Computed values

| Formula | Symmetry | Theory | Energy of formation [eV per atom] |
|---|---|---|---|
| ScPb2NbO6 | Amm2 | PBEsol | -2.4 |